First-principles data

tetragonal TaSiAs (P4/nmm, No. 129) was studied in r²SCAN, where its d<sub>NN</sub>(Si–Si) equals 2.48 Å, its closest Ta–Si contact distance equals 2.66 Å and its closest Ta–As contact distance equals 2.69 Å.
The (113) surface of Ag2CdSnSe2S2 (Fmm2) (ending in Ag over S and, on the other side, ending in Se over Sn) was studied in r2SCAN+rVV10, where its mean surface energy γ equals 0.51 J/m^2 and its average of the principal surface stresses (mean of both faces, tension positive) equals 0.4 N/m.
Within r2SCAN+rVV10, NpH2Br (R-3m) is found to have a 1L electron affinity of 3.90 eV, a monolayer thickness between outermost atomic centers of 7.28 Å, a relaxation strain of the exfoliated layer of 0.0 %, a stacking period per layer in the parent crystal of 10.40 Å and a closest atomic contact between neighboring layers of 3.84 Å.
the orthorhombic AlLaBaO<sub>4</sub> (011) surface (P2<sub>1</sub>2<sub>1</sub>2<sub>1</sub>, No. 19) (terminated by half a plane of O over O, from the bulk band edges) was studied in r²SCAN, where its ionization potential (IP) equals 5.0 eV.